PBEsol run on H2LaO4Y [Pm], neutral hydrogen interstitial (H_i), relative to the pure elements, supercell of 32 atoms finished: E_form = 2.1 eV
SCAN run on Mo2SSeTe6W2 [Cm] finished: hole effective mass (harmonic mean over directions) = 0.576 m_e
PBE run on SSe3VW, sheet (remark: doubtful: it includes the strain energy of another functional's geometry) finished: alloy formation energy referenced to the corresponding WVS4 and WVSe4 sheets = -0.866 meV atom⁻¹
LDA run on diamond-cubic Ge [Fd-3m], (111) surface, 6.6 Å film, hydrogen-capped finished: surface energy γ relative to the bulk crystal and gas-phase H2 = 0.161 J/m²
HSE06 run on (11-20) AlGaPSb surface [P3m1], thickness t = 8.3 Å finished: ionization potential = 5.5 eV
LDA run on TiSe (titanium monoselenide) [Pnma], (100) surface plane, thickness t = 16.0 Å (remark: doubtful: it includes the strain energy of another functional's geometry) finished: surface energy γ = 2.0 J/m²
PBE run on Co, (10-10) film, about 11 Å thick, with Ru for the outermost Co finished: mean nearest-neighbour (NN) spacing = 2.477 Å, thickness excluding van der Waals radii = 9.522 Å, distance from a substituent to the closest unsubstituted atom of the slab = 2.495 Å
PBE+D3 run on (100) AlBP2 surface [C2/m], thickness t = 17.6 Å finished: density of states N(E) averaged over approximately EF ± 0.2 eV = 0.160 states/eV per atom
PBEsol run on CsCl-type AgLi (remark: doubtful) finished: average vF = 8.735 10⁵ m/s
vdW-DF-cx run on TaGe2 [P6222], (0001) surface, 11.4 Å film (remark: doubtful: it includes the strain energy of another functional's geometry) finished: surface energy γ = 2.2 J/m²
PBE+U+D3(BJ) run on InCu3O2 [R-3m], (0001) surface, 13.1 Å film finished: ionization potential = 4.5 eV
PBEsol run on CdMgO4Zn2 [P3m1], neutral missing oxygen atom (VO) (next to 3 Mg and 1 Zn), 32 atoms/cell finished: average outward movement of the atoms coordinating the defect site = -0.047 Å, largest host-atom relaxation distance = 0.294 Å
PBE run on TiInO3 [R3c] finished: mass per unit volume = 5.813 g/cm3, mean nearest-neighbour (NN) spacing = 1.988 Å, lattice parameter along the a axis = 5.523 Å, c lattice constant = 13.67 Å, mean separation ⟨d⟩ between titanium and its 6 closest neighbors = 2.026 Å, mean separation ⟨d⟩ between indium and its 6 closest neighbors = 2.394 Å
PBEsol run on 3C-silicon carbide [F-43m], boron-for-carbon substitution (BC), 1 of 16 replaced finished: lattice parameter along the a axis = 4.379 Å, ⟨dNN⟩ (dopant site, 4-fold coordination) = 1.942 Å, change in average atomic volume = 1.390 %
SevenNet-0 (machine-learned potential) run on Al3Zn [P63/mmc] finished: C44 = 11.55 GPa, maximum zone-centre vibrational frequency of the computational cell = 245.8 cm-1, ΔE_mix vs. P63/mmc Al and P63/mmc Zn = 18.31 meV atom⁻¹, Poisson's ratio (Voigt–Reuss–Hill average) = 0.399, longitudinal wave speed cL in a polycrystal = 4.725 km s⁻¹, transverse sound velocity vt of the polycrystalline aggregate = 1.934 km s⁻¹
LDA run on (100) tetragonal yttrium dicarbide surface [I4/mmm], thickness t = 7.2 Å finished: work function = 3.7 eV
r²SCAN run on KZnP [P63/mmc], under -1% of biaxial strain in the (0001) plane finished: calculated widest DOS gap near the Fermi level EF = 1.248 eV, calculated energy gap between occupied and unoccupied states = 1.248 eV
BLYP run on Mg7Ti [P-6m2], silver-for-magnesium substitution (AgMg) (site 1 of 3), 1 of 21 replaced (remark: doubtful: it includes the strain energy of another functional's geometry) finished: ΔE_sub = -0.4 eV
PBE run on BeTiB [P-6m2] finished: volume per atom = 10 Å³ per atom
PBE run on GeO6Si2 [C2], hydrogen-for-oxygen substitution (HO) (site 2 of 3), H doping level: 4.17% finished: net μ_spin per cell = 1 μB, maximum atom-resolved spin moment = 0.320 μB
PBEsol run on MoTe4W, arsenic-for-tellurium substitution (AsTe) (site 4 of 4) in a sheet, As doping level: 4.17% finished: thickness excluding van der Waals radii = 4.222 Å, ⟨dNN⟩ (dopant site, 3-fold coordination) = 2.542 Å, relative change in area per atom = 0.462 %
r²SCAN run on KNi2Se2 [I4/mmm], magnesium-for-nickel substitution (MgNi), 1 of 10 replaced finished: lattice parameter along the a axis = 3.939 Å, c lattice constant = 13.24 Å, ⟨dNN⟩ (dopant site, 4-fold coordination) = 2.534 Å, change in average atomic volume = 3.039 %
PBE run on LiBC5 [Amm2], neutral C vacancy (site 1 of 3), 28-atom cell, from the pure elements finished: E_form = 6.7 eV
EAM (force field) run on Co6Fe2Ni6PdPt [I4mm] finished: volume per atom = 11 Å³ per atom